Crystal; Space group; Case; Functional; E_f [eV]
Ga2 S2 Se1; I41md, tetragonal; neutral S vacancy (V_S), 40-atom cell, from the pure elements; PET-OMat-S (machine-learned potential); 2.19
Cr1 Ga1 Pt6; P4/mmm, tetragonal; neutral Pt vacancy (V_Pt) (next to 4 Cr and 8 Pt), 32-atom cell, from the pure elements; PET-OMat-S (machine-learned potential); 1.54
Ga5 Sc1 Zn1; P4/mmm, tetragonal; neutral B interstitial (B_i), 28-atom cell, from the pure elements; PET-OMat-S (machine-learned potential); 1.51
Ga1 Mg6 Sn1; P4/mmm, tetragonal; neutral Ga-on-Mg antisite (Ga_Mg) (next to 8 Mg and 4 Sn), 32-atom cell, from the pure elements; LDA; 0.15